DFT results

AlRhRuTi in F-43m, valence-band holes / HSE06 + SOC / highest power factor over relaxation time (with a coefficient of at least 100 microvolt per K, 300 K): 8.9 ×10¹⁰ W/(m K² s)